Simulation summary

Q: What does r2SCAN give for Li3SrAg2 in P6/mmm, no. 191?
A: The mass density is 4.07 g/cm³, the energy relative to competing phases is 12 meV per atom, the atomisation energy per atom is 2.21 eV per atom and the density of states at the Fermi energy is 0.41 per eV per atom.

Q: What does r²SCAN+rVV10 give for SiHBr in C2/m, no. 12?
A: The mass density is 2.80 g/cm³, the energy relative to competing phases is 49 meV per atom and the atomisation energy per atom is 3.21 eV per atom.